DFT results

* 4H-SiC (space group P6_3mc, no. 186), titanium dopant on a silicon site next to an oxygen dopant on a carbon site (Ti(Si)–O(C)), 4H polytype, charge +1, spin 1/2, on the hexagonal site of C and the quasi-cubic site of Si, about Cs symmetry, nucleus: O with 3 Si at 1.90 to 1.92 Å and 1 Ti at 2.13 Å, part of the defect, 2.13 Å from the atom with the most spin: PBEsol on HSE06 geometries isotropic ¹⁷O hyperfine coupling a -10.9 MHz, axial ¹⁷O hyperfine coupling b (A∥ = a + 2b) -3.10 MHz, quadrupole coupling eQVzz/h of ¹⁷O 3.72 MHz, net spin on the atom (in its Voronoi cell) 0.041 electrons
* AlN, calcium dopant on an aluminum site (Ca(Al)), charge 0, spin 1/2, about Cs symmetry, nucleus: Al with 4 N at 1.88 to 1.90 Å, 3.27 Å from the atom with the most spin: r2SCAN on HSE06 geometries quadrupole coupling eQVzz/h of ²⁷Al 1.77 MHz, net spin on the atom (in its Voronoi cell) -0.001 electrons
* cubic CoFe (space group Pm-3m, no. 221), in tension along [111], other stresses relaxed: PBEsol distance between the Co-Fe neighbours that the load stretches most (at 12.5% tensile strain) 2.730 Å, distance between the Co-Fe neighbours that the load stretches most (at 15% tensile strain) 2.790 Å, distance between the Co-Fe neighbours that the load stretches most (at 17.5% tensile strain) 2.851 Å
* a-InGaZnO4, O atom (bonded to 1 In, 1 Ga and 1 Zn; to 2 In, 1 Ga and 1 Zn without the defect; 3.01 Å from the defect) at an O vacancy holding one H (charge -1; as H on metal; the missing O was bonded to 2 In and 2 Zn; nearest metals Zn at 1.8 Å, Zn at 2.0 Å, In at 2.1 Å, In at 2.6 Å and Zn at 3.8 Å): HSE06 on r2SCAN geometries (remark: such values missed their lab check; a learned potential made the glass; it may ionize in a larger cell; metals trap two of the electrons, and in HSE06 such forms are almost never as stable as charge +1) quadrupole coupling C_Q of ¹⁷O 5.04 MHz
* O dangling bond (backed by one Al) with added H near the interface of amorphous Al2O3 on monolayer WSe2, 1.0 Å into the amorphous Al2O3 from interface 2: r2SCAN+rVV10 (remark: one site in one model; this method missed its lab check) O-H bond length (charge state 0) 0.966 Å, harmonic O-H stretch wavenumber (charge state 0) 3732 cm-1, anharmonic O-H stretch wavenumber (charge state 0) 3546 cm-1, harmonic O-D stretch wavenumber (charge state 0) 2717 cm-1, anharmonic O-D stretch wavenumber (charge state 0) 2618 cm-1
* Dy2O3 (space group Ia-3), Ni on Dy's site, on the 8a site with 6 O neighbours at a mean 2.28 Å, with the pure elements as reservoirs: HSE06 (remark: a hybrid suits this metal reservoir poorly; the guest's 4f shell is frozen; not checked against measurements) formation energy with Fermi level in mid gap 6.67 eV, most stable charge with Fermi level in mid gap -1 e, formation energy with Fermi level at valence band top (charge +1) 6.82 eV, formation energy with Fermi level at valence band top (charge 0) 7.97 eV, formation energy with Fermi level at valence band top (charge -1) 9.40 eV, formation energy with Fermi level at valence band top (charge -2) 14.44 eV
* interstitial hydrogen in amorphous indium gallium tin oxide (In:Ga:Sn = 4:1:1), Fermi level at the conduction band minimum, against ½H2: HSE06 (relaxed in HSE06) (remark: a learned potential made the glass; the activation energy is too high, to judge by measurements on In-Ga-Zn oxides) standard deviation over samples of the lowest formation energy plus long-range migration barrier (charge +1) 0.05 eV
* hydroxylated monoclinic HfO2(-111), with 2.3 terminal OH and 2.3 bridging OH per nm², reaction O-SiH3* + H2O → O-SiH2(OH)* + H2 (co-reactant's ligand exchange; following O-H* + SiH3(NiPr2) → O-SiH3* + HNiPr2; the grafted Si is bonded to two O of the surface), 1.31 nm² cell: HSE06-D3(BJ)//r2SCAN+rVV10 (remark: not checked against measurements) adsorption energy before reaction (negative if bound) -1.32 eV, reaction energy (from the separated reactants to the separated products) -1.52 eV